DFT results

When Mn2Ag [I4/mmm, no. 139] is calculated with DFT-r2SCAN, the volumetric mass density is 7.68 g/cm3, the formation energy ΔE_cp relative to the most competing phases is -30 meV atom⁻¹, the atomization energy per atom is 3.14 eV/atom and the D(E_F) is 0.24 per eV per atom.
We ran DFT-r2SCAN on TiNbSn [P63/mmc] and found that its volumetric mass density is 7.81 g/cm3, its atomization energy per atom is 5.11 eV/atom and its D(E_F) is 0.85 per eV per atom.
When KCr3O8 [C2/m, no. 12] is calculated with r²SCAN+U, the volumetric mass density is 3.02 g/cm3 and the formation energy ΔE_cp relative to the most competing phases is -27 meV atom⁻¹.
When Cs2Pb2S3 [I213, no. 199] is calculated with r²SCAN+rVV10, the volumetric mass density is 4.52 g/cm3, the formation energy ΔE_cp relative to the most competing phases is 45 meV atom⁻¹ and the atomization energy per atom is 3.35 eV/atom.